Calculated properties

Q: What does r2SCAN+rVV10//rev-vdW-DF2 give for the dissociation of Ru(cyclo[CCHCHCHCHCH])(CHD)* into Ru(CHD)* and cyclo[CCHCHCHCHCH]* on the Ru(0001) surface (chd: 1,3-cyclohexadiene) (remark: the same calculation in rev-vdW-DF2 missed its lab check)?
A: The activation energy from the adsorbed reactant is 0.49 eV.

Task: estimate the r2SCAN+rVV10//rev-vdW-DF2 result for cyclo[CH(O)CH2CH2CHCHCH]* → cyclo[CH(O)CH2CHCHCHCH]* + H* on Rh(111) (remark: the same calculation in rev-vdW-DF2 missed its lab check; the slab's lower magnetic state isn't used).
Answer: activation energy from the adsorbed reactant 0.47 eV

Task: estimate the rev-vdW-DF2 result for AlCl2* → AlCl* + Cl* on Mo(321) (remark: this method missed its lab check).
Answer: activation energy from the adsorbed reactant 0.12 eV

Task: estimate the optB88-vdW//rev-vdW-DF2 result for the reaction IrH(CO)3* → Ir(CO)3* + H* on Ir(111) (remark: the same calculation in rev-vdW-DF2 missed its lab check).
Answer: activation energy from the adsorbed reactant 0.12 eV